Computed values

crystal  symmetry  case  theory  remark  result
BaCaTiSe4  P4/nbm  -  PBEsol  doubtful: the cell is unstable against strain in DFT  c11 43.90 GPa; c12 9.88 GPa; c13 12.26 GPa; c33 65.19 GPa; c44 -7.77 GPa
BiCa2Cs2Sb  P4mm  -  r²SCAN  -  average volume per atom 44.6 Å^3/atom
titanium sulfide TiS  P63/mmc  uniaxial [1-100] strain of -3.6%, laterally clamped  HSE06  -  calculated band gap 0.00 eV
cesium lithium cadmium telluride CsLiCdTe2  I-4m2  -  TM  -  average volume per atom 32.8 Å^3/atom
rubidium sodium arsenide RbNa2As  R-3m  -  r²SCAN  -  CBM effective mass 0.11 mₑ
Hg4S5Se3Zn4  P1  -  MACE-MPA-0 (machine-learned potential)  -  bulk modulus B 53 GPa
Lu2NiZn  Fm-3m  -  BLYP  -  average DOS within approximately ±0.2 eV of the Fermi level 0.545 states/eV per atom; average electron speed at the Fermi level 5.090 10⁵ m/s
body-centered cubic Ta  -  +1% uniaxial deformation along [001]  HSE06  -  average DOS within approximately ±0.2 eV of the Fermi level 1.062 states/eV per atom; average electron speed at the Fermi level 7.098 10⁵ m/s
barium selenide BaSe3  Pc  -  rev-vdW-DF2  -  CBM effective mass 0.17 mₑ
strontium calcium titanium fluoride SrCaTi2F10  C2  -  r²SCAN  -  heat of formation -3.90 eV atom⁻¹
B4Ga3P7  R3m  -  DSH  -  calculated band gap 1.00 eV
AuNi5 intermetallic  Cmmm  -  LDA  -  calculated band gap 0.00 eV
indium tin telluride In2SnTe5  P1  -  PBEsol  doubtful  orientationally averaged electronic relative permittivity ε_r,∞ 16.34; orientationally averaged refractive index in the long-wavelength limit 4.043
HfTiNbGa  P4mm  -  r²SCAN  -  heat of formation -0.28 eV atom⁻¹
Sn3Te4  R-3m  -  LDA  -  minimum optical phonon frequency ω_min at the Γ point (imaginary modes negative) 29.81 1/cm
Zr6AuAg  Pm-3  -  MACE-MPA-0 (machine-learned potential)  -  polycrystalline longitudinal elastic wave velocity v_l 4.529 km/s; speed of sound (shear waves, polycrystal) 2.199 km/s; Debye temperature from elastic constants 267.5 K